{"formula": "Ti3Mg2O8(100) surface", "sg": "No. 12", "case": "film thickness 9.7 Å", "xc": "PBE+U", "calculated band gap [eV]": 3.49}